Calculated properties

Within r2SCANh, Ag2PS3 in C2/m, no. 12 is found to have a calculated E_g^dir of 2.79 eV, a mass per unit volume of 4.10 g/cm3 and an energy above the lowest-energy combination of other phases of 42 meV/atom.
TaCa3LiN4 in P-1, no. 2 was studied in GGA-PBE, where its calculated E_g^dir equals 2.20 eV.
Within r2SCAN+U, wolframite-type MoMnO4 in P2/c, no. 13 is found to have a calculated E_g^dir of 1.81 eV.
NdHO in P-62m, no. 189 was studied in HSE (remark: 4f levels left out), where its calculated E_g^dir equals 4.77 eV.
rhombohedral K2LiAlF6 in R-3m was studied in HSE, where its calculated E_g^dir equals 9.92 eV.
ScTlTe2 in I4/mcm, no. 140 was studied in r2SCAN+rVV10, where its calculated E_g^dir equals 1.43 eV.
Au2HgSiTe4 in I-4, no. 82 was studied in HSE, where its calculated E_g^dir equals 0.18 eV.
alpha-NaMnO2 in C2/m was studied in GGA-PBE, where its calculated E_g^dir equals 1.67 eV.